{"compound": "reaction Rh(EtCp)(chd)* + O* → Rh(cyclo[CH2CHCHCHCHCH])(EtCp)* + OH* on Rh(111)", "system": "chd: 1,3-cyclohexadiene", "method": "harmonic transition-state theory on optB88-vdW//rev-vdW-DF2", "remark": "the same calculation in rev-vdW-DF2 missed its lab check on barriers; an adsorbate's ring lies on the surface, and has nearly left its metal", "lg(k_rev/s⁻¹) at 300 °C, site-normalised, unit coverages": -12.4}
{"compound": "the reaction N2H4* → 2 NH2* on Ir(111) precovered with 3.1 acac per nm²", "system": "1.61 nm² cell, acac: acetylacetonate", "method": "harmonic transition-state theory on rev-vdW-DF2", "remark": "this method missed its lab check on clean surfaces' barriers; the layer rearranges into a lower form than its reference; the layer has a lower arrangement that the search missed; the search may have missed a lower arrangement of the layer", "lg(k_rev/s⁻¹) at 300 °C, site-normalised, unit coverages": 9.8}
{"compound": "reaction Ru(cod)(CO)3* + O* → Ru(cyclo[CCH2CH2CHCHCH2CH2CH])(CO)3* + OH* on Ru(0001)", "system": "cod: 1,5-cyclooctadiene", "method": "harmonic transition-state theory on RPBE//rev-vdW-DF2", "remark": "a ligand is bound by another atom than usual; an adsorbate's ring lies on the surface, and has nearly left its metal; only an estimate, as no saddle converged", "lg(k_rev/s⁻¹) at 300 °C, site-normalised, unit coverages": 0.9}
{"compound": "CH3CH2I* → CH2CH2I* + H* on Mo(110) precovered with 5.3 Br/nm²", "system": "surface cell area 1.12 nm²", "method": "harmonic transition-state theory on RPBE//rev-vdW-DF2", "remark": "the layer rearranges into a higher form than its reference, and a lower one may exist; an adsorbed state may be short-lived; the saddle is mainly another motion than the bond's breaking; further bonds break past the saddle", "lg(k_rev/s⁻¹) at 300 °C, site-normalised, unit coverages": 13.1}
{"compound": "decomposition of chemisorbed or physisorbed CO2 to surface-bound CO and O on Si/Ti-terminated Ti5Si3(0001)", "method": "harmonic transition-state theory on rev-vdW-DF2", "remark": "this method missed its lab check on barriers; the program warned about an electronic state; an adsorbed atom has sunk below the surface; the saddle is mainly another motion than the bond's breaking", "lg(k_rev/s⁻¹) at 300 °C, site-normalised, unit coverages": -18.6}
{"compound": "the reaction SiBr3Cl* → SiBr3* + Cl* on Si-terminated HfSi(210) (axes b < c < a)", "method": "harmonic transition-state theory on RPBE//rev-vdW-DF2", "remark": "the path may rise further; only an estimate, as no saddle converged; further bonds break past the saddle", "lg(k_rev/s⁻¹) at 300 °C, site-normalised, unit coverages": -6.7, "log10 of the reaction probability per gas-surface collision at 300 °C": -6.4}
{"compound": "Cl transfer from adsorbed SiClI3 to the Ni/Si-terminated NiSi(010) surface (unit cell with b < a < c) to give SiI3* and Cl*", "method": "harmonic transition-state theory on optB88-vdW//rev-vdW-DF2", "remark": "the same calculation in rev-vdW-DF2 missed its lab check on barriers; an adsorbate has partly split; it probably has a faster way to split; only an estimate, as no saddle converged; a reactant or product has no intact minimum", "lg(k_rev/s⁻¹) at 300 °C, site-normalised, unit coverages": 3.5}
{"compound": "Mo(NH3)I4* decomposition to Mo(NH3)I3* + I* over Mo/N-terminated β-Mo2N(001)", "method": "harmonic transition-state theory on r2SCAN+rVV10//rev-vdW-DF2", "remark": "the same calculation in rev-vdW-DF2 missed its lab check on barriers; may include the slab's own magnetism; close to its periodic image, so may depend on the cell's size; no saddle, as the path falls straight to the products; a reactant or product has no intact minimum; further bonds break past the saddle", "lg(k_rev/s⁻¹) at 300 °C, site-normalised, unit coverages": 10.4}
{"compound": "the reaction Ru(C2H5)Cl(CO)3* → RuCl(CO)3* + C2H5* on Al/Ru-terminated RuAl(110)", "method": "harmonic transition-state theory on r2SCAN+rVV10//rev-vdW-DF2", "remark": "the same calculation in rev-vdW-DF2 missed its lab check on barriers; the slab's lower magnetic state isn't used", "lg(k_rev/s⁻¹) at 300 °C, site-normalised, unit coverages": -5.1}
{"compound": "reaction CH3CNCH2* → CH3C* + CH2N* on Al/Cu-terminated θ-CuAl2(101)", "method": "harmonic transition-state theory on RPBE//rev-vdW-DF2", "remark": "a lower minimum than the products' lies just after the saddle", "lg(k_rev/s⁻¹) at 300 °C, site-normalised, unit coverages": 3.5}
{"compound": "elementary step SiH2I2* → SiHI2* + H* on Mo3Si(110) (Si termination) with CO pre-adsorbed at 3.0 per nm²", "system": "surface cell area 1.35 nm²", "method": "harmonic transition-state theory on r2SCAN+rVV10//rev-vdW-DF2", "remark": "the same calculation in rev-vdW-DF2 missed its lab check on clean surfaces' barriers", "lg(k_rev/s⁻¹) at 300 °C, site-normalised, unit coverages": 10.2, "log10 γ (reaction probability per gas-phase collision with the surface, no blocking by the layer, 300 °C)": 0.0}